Crystal; Symmetry; Case; Method; Remark; Result
wurtzite aluminum nitride; P6₃mc; interstitial carbon, most stable configuration of each charge state; HSE06 hybrid DFT; not checked against measurements; "lowest principal elastic dipole moment at charge +1 and E_F = E_v (positive sign: defect expands the lattice) 12.0 eV; P_2 (principal elastic dipole components ordered P_1 ≤ P_2 ≤ P_3, positive = expansive), q = +1, E_F = E_VBM 14.7 eV; largest principal elastic dipole component, q = +1, Fermi level referenced to and set at the VBM (positive sign for lattice dilation) 24.7 eV"
Bi5Cu4S10; C2/m; r2SCAN structure, axes b < c < a; HSE06 + Boltzmann transport with a constant mean free path; not checked against measurements; "transverse ordinary magnetoresistance Δρ/ρ_0 (three-axis mean, B × mean free path = 100 T·nm) 3.4 %; transverse ordinary magnetoresistance Δρ/ρ_0 (three-axis mean, B × mean free path = 1000 T·nm) 80 %; three-axis-averaged longitudinal orbital magnetoresistance at Bλ = 100 T·nm 1.7 %; three-axis-averaged longitudinal orbital magnetoresistance at Bλ = 1000 T·nm 27 %"
amorphous 2:1:3 indium-gallium-zinc oxide; -; O atom (bonded to 1 In and 3 Zn at 2.00 to 2.14 Å), defect-free, melt-quenched sample 2; LAK on r2SCAN geometries; "such values missed their lab check; a learned potential made the glass; the sign means little, as η is near 1"; ¹⁷O quadrupole coupling constant (C_Q) -1.80 MHz
elementary step CCHCHCCC* + * → CCHCHCC* + C* on Ru(101̄1); -; -; RPBE//rev-vdW-DF2; not checked against measurements; reaction energy at infinite separation of the adsorbed species -0.38 eV
amorphous 2:1:1 indium-gallium-zinc oxide; -; "O atom (bonded to 3 In and 1 Zn; 4.00 Å from the defect) at interstitial H (charge +1; as a hydroxyl; nearest metals In at 2.6 Å, In at 2.7 Å, In at 2.7 Å, Zn at 2.8 Å and Ga at 3.2 Å)"; r2SCAN meta-GGA; "such values missed their lab check; a learned potential made the glass"; "¹⁷O quadrupole coupling constant (C_Q) -3.52 MHz; quadrupole asymmetry parameter η 0.51"
amorphous 1:1:2 indium-gallium-zinc oxide; -; "O atom (neighbours Ga at 1.83 Å (which has 3 O), Zn at 1.95 Å (4 O), Zn at 1.97 Å (4 O); 2.77 Å from the defect) at an O vacancy (charge +1; the missing O was bonded to 1 In, 1 Ga and 2 Zn; nearest metals Ga at 1.9 Å, Zn at 1.9 Å, In at 2.1 Å, Zn at 2.4 Å and In at 3.3 Å)"; r2SCAN meta-GGA; "a learned potential made the glass; it may ionize in a larger cell; this form is never the stable one in HSE06"; "s contribution to the local spin moment in the PAW sphere 0.005 electrons; p-orbital spin population in the atom's PAW sphere 0.057 electrons"
monoclinic (P21/c) ZrO2 with Y on 12.5% of the cation sites and W on 6.25% of the cation sites; -; stress-free, one quasi-random Zr26Y4W2O64 cell; DFT-LDA; not checked against measurements; one third of the trace of the optical dielectric tensor 5.35
the reaction 12/7 Ni2Si(s) + Ni(EtCp)2(g) → 1/7 Ni31Si12(s) + 19/2 C(s) + 9/2 CH4(g); -; -; rev-vdW-DF2; this method missed its lab check, putting depositions too far uphill; "ΔE_elec of reaction -5.95 eV; Gibbs reaction energy at 200 °C, all gases at 1 bar each -8.02 eV; Gibbs reaction energy at 300 °C, all gases at 1 bar each -8.39 eV; Gibbs reaction energy at 400 °C, all gases at 1 bar each -8.75 eV"
amorphous InGaZnO4 (cooled at 270 K/ps); -; "O atom (bonded to 3 Ga; to 1 In and 2 Ga without the defect; 3.38 Å from the defect) at interstitial H (charge -1; as a hydroxyl; nearest metals Ga at 2.2 Å, Ga at 2.3 Å, Ga at 2.6 Å, Zn at 2.7 Å and Ga at 2.8 Å)"; r2SCAN meta-GGA; "such values missed their lab check; a learned potential made the glass; metals trap two of the electrons, and in HSE06 such forms are almost never as stable as charge +1; includes a lasting rearrangement of the glass"; "¹⁷O quadrupole coupling constant (C_Q) 5.61 MHz; quadrupole asymmetry parameter η 0.34"
alpha-quartz silica; P3₂21; carbon-on-silicon substitution complexed with a carbon-on-silicon substitution, C1 geometry, q = +1; r2SCAN meta-GGA; -; "minimum C-O bond distance at the defect site 1.203 Å; mean bond length d_C–O over 3 bonds of the defect C whose shortest bond to O is the longer of the two 1.280 Å; total spin magnetic moment 1 μ_B"
reaction Ti(CH3)2(Cp)* → Ti(CH3)2* + (Cp)* on Si-terminated C54-TiSi2(111); -; -; RPBE//rev-vdW-DF2; "this method puts whole depositions too far uphill; the surface itself rearranges"; reaction energy at infinite separation of the adsorbed species 0.41 eV
Si(111) with a single hydrogen atom chemisorbed on each first-layer silicon atom; -; etch step (*Si)SiHCl2 + HF(g) + H2O(g) → *SiH + H2O(g) + SiHCl2F(g) (HF breaking the last Si-Si back bond, with H2O as the proton's relay), 1.15 nm² surface cell; r2SCAN+rVV10; -; final-state length of the newly formed Si–H bond 1.50 Å
amorphous 10:1:1 indium-gallium-zinc oxide; -; "O atom (bonded to 3 In and 1 Ga; 3.68 Å from the defect) at an O vacancy (charge +2; the missing O was bonded to 2 In and 1 Ga; nearest metals In at 2.0 Å, In at 2.2 Å, Ga at 2.3 Å, In at 3.6 Å and Zn at 3.8 Å)"; HSE06 on r2SCAN geometries; "such values missed their lab check; a learned potential made the glass; includes a lasting rearrangement of the glass"; ¹⁷O quadrupole coupling constant (C_Q) 2.40 MHz
cubic yttrium oxide; -; arsenic-on-yttrium substitution, Wyckoff 8a site, 6-fold coordinated by O, mean neighbour distance 2.28 Å; DD-RSH-CAM; the host's gap may be too wide; "transition level ε(2+/0) measured from the VBM 3.48 eV; transition level ε(2+/0) measured down from the CBM 3.60 eV; transition level ε(0/2-) measured from the VBM 5.59 eV; transition level ε(0/2-) measured down from the CBM 1.49 eV"
C interstitial at the coincidence-site-lattice interface between CoAl(110) and Si-terminated 3C-SiC(111); -; interfacial solute density of one atom per 0.90 nm², 8:11 surface cells in coincidence at 12.4°, SiC side strained by 3.1% and -3.3%; r2SCAN meta-GGA; "this method missed its lab check; an idealized interface, with no sites tried inside the SiC; the host has moments that may be an artifact; may not be fully relaxed; the interface was relaxed in a higher electronic state; includes a transfer of charge that parted faces wouldn't have"; "effect of solute on work of separation, per solute atom, Rice-Wang (positive = cohesion-enhancing, negative = embrittling), SiC-side fracture surface carrying the solute -0.47 eV; solute effect on work of separation, ΔW_sep per unit area, solute on the SiC cleavage surface -0.08 J/m^2"
the reaction MoO(NH3)Cl4* → MoO(HCl)(NH2)Cl3* on Mo/N-terminated β-Mo2N(001); -; -; RPBE//rev-vdW-DF2; this method puts whole depositions too far uphill; reaction energy at infinite separation of the adsorbed species 1.79 eV
AlH(hfac) on Ir(111); -; hfac: hexafluoroacetylacetonate; optB88-vdW//rev-vdW-DF2; "the same calculation in rev-vdW-DF2 missed its lab check; a bond is so stretched that an adsorbate may be little more than its pieces; some starts fell apart, so it may be short-lived"; ΔE_form, energy zero set by solid Al and H₂O, CH₄, HF and H₂ gases 5.07 eV
Al(111) with a terrace H density of 0.9 per nm²; -; etch step *AlH + *H → AlH2(g) (the Al is an adatom, and takes H from the terrace), 1.10 nm² surface cell; r2SCAN+rVV10; "the initial surface has a lower form; the open-shell product is less sure"; zero-point correction to the reaction energy to the separated products -0.08 eV
reaction of the HF₂⁻ anion with SiH₃–SnH₃ (model compound for SiGeSn) that cleaves the Si–Sn linkage in water; -; 3 additional explicit H₂O, etchant at 1 mol L⁻¹, associative reaction path; ωB97M-V/C-PCM//B3LYP-D4; this method missed its lab check; "free energy of the pre-reaction complex with respect to the isolated reactants at 25 °C 38.5 kJ/mol; free energy of the Si–F bond-forming transition state TS1 relative to the isolated reactants at 25 °C 53.3 kJ/mol; relative Gibbs energy of intermediate 1 (adduct, 25 °C, separated reactants = 0) 34.0 kJ/mol; ΔG of the second intermediate vs. separated reactants (bond broken, new group bound to the center, 25 °C) 38.2 kJ/mol; free energy of the third intermediate, with the bond cleaved and a new group attached to the centre, with respect to the isolated reactants at 25 °C 31.3 kJ/mol; ΔG_TS4 relative to the sum of the isolated reactants (H transfer, T = 25 °C) 37.5 kJ/mol"
gas-phase reaction Al(CH3)2I → Al(CH3)I + CH3; -; -; PBE0-D3(BJ); not checked against measurements; "ΔH_r(T = 298 K) 326.5 kJ/mol; reaction entropy at 298 K and 1 bar 152 J/(mol K)"
β-gallium oxide; -; silicon-on-gallium substitution complexed with a gallium vacancy defect, charge -1, spin 1/2, on the Ga site with 4 O at a mean 1.84 Å and the Ga site with 4 O at a mean 1.84 Å, about Cs symmetry, nucleus: Ga with 6 O at 1.91 to 2.12 Å, 2.01 Å from the atom with the most spin; r2SCAN on HSE06 geometries; "this charge is never the stable one; the isotropic part lacks core polarization; in a test radical the isotropic part was over 25% off the all-electron value"; "Fermi contact term for ⁶⁹Ga -82.8 MHz; Ga-69 dipolar hyperfine constant A_dip (A∥ = A_iso + 2A_dip) 0.45 MHz"
zinc-blende InP; F-43m; interstitial H, charge +1; r2SCAN meta-GGA; "such values missed their lab check, which had only other elements; one k-point can split like atoms by about 0.3 eV"; "P 2p E_B(defective) − E_B(pristine) in the initial-state picture for an atom 1.4 Å from the defect centre 0.76 eV; In 3d E_B(defective) − E_B(pristine) in the initial-state picture for an atom 2.1 Å from the defect centre 0.84 eV; initial-state In 3d BE shift vs. the perfect crystal (avg. of 3 atoms, 3.2 Å from defect center) 0.28 eV; initial-state P 2p BE shift vs. the perfect crystal (avg. of 3 atoms, 3.5 Å from defect center) 0.43 eV; initial-state P 2p BE shift vs. the perfect crystal (avg. of 6 atoms, 4.3 Å from defect center) 0.26 eV; initial-state In 3d BE shift vs. the perfect crystal (avg. of 2 atoms, 4.5 Å from defect center) 0.28 eV"
hydroxylated (1̄11) face of monoclinic-phase ZrO₂ bearing 4.5 bridging OH groups per square nanometer; -; "surface O atom (bonded to H and Zr; accepting an H bond from O; 0.4 Å above the adsorbate-free surface's top heavy atom) beside intact adsorbed acetic acid, areal coverage of 0.75 per square nanometer"; r2SCAN+rVV10; "at best metastable, as a reacted form is lower; a bond of the surface opens"; "O-H bond distance 0.96 Å; O-Zr bond distance 2.14 Å; H···A contact length of the accepted hydrogen bond (D = O) 1.35 Å"
amorphous In-Ga-Zn oxide (In:Ga:Zn = 1:3:2); -; "Ga atom (bonded to 4 O; 3.06 Å from the defect) at interstitial H (charge -1; as H on metal; nearest metals Ga at 1.5 Å, Zn at 2.6 Å, Ga at 3.0 Å, Ga at 3.0 Å and Ga at 3.1 Å)"; r2SCAN meta-GGA; "not checked against measurements; a learned potential made the glass; usually not the lowest form at this charge; without the cell's charged background, about 0.2 eV higher per unit of positive charge; with the core hole its sign may differ"; "initial-state Ga 1s binding energy relative to the average for gallium in the defect-free film -0.10 eV; Ga 1s BE shift (initial state only, same atom, defective minus pristine) -0.09 eV"